{"compound": "BaZrNb2O8 (barium zirconium niobium oxide)", "space_group": "P-3m1", "method": "r2SCAN", "enthalpy of formation [eV per atom]": -3.2}
{"compound": "AgAuCu4I4Br4", "space_group": "Imm2", "method": "MS-PBEl", "remark": "doubtful: it includes the strain energy of another functional's geometry", "enthalpy of formation [eV per atom]": -0.2}
{"compound": "HfZr3NbN5 (hafnium zirconium niobium nitride)", "space_group": "Imm2", "method": "PBEsol", "enthalpy of formation [eV per atom]": -1.8}
{"compound": "intermetallic MoNi9Al2", "space_group": "P4/mmm", "method": "HSE06", "enthalpy of formation [eV per atom]": -0.2}
{"compound": "ordered Ba0.5Sr0.5La4Mg", "space_group": "I4/mmm", "method": "HSE06", "remark": "doubtful: it includes the strain energy of another functional's geometry", "enthalpy of formation [eV per atom]": 0.0}
{"compound": "Y6Si2CI6", "space_group": "C2/m", "method": "rev-vdW-DF2", "enthalpy of formation [eV per atom]": -1.3}
{"compound": "Ca9In4", "space_group": "I4/m", "method": "MS-B86bl", "remark": "doubtful: it includes the strain energy of another functional's geometry", "enthalpy of formation [eV per atom]": -0.3}
{"compound": "intermetallic Li6LaCeBi4", "space_group": "C2/m", "method": "PBEsol", "enthalpy of formation [eV per atom]": -0.7}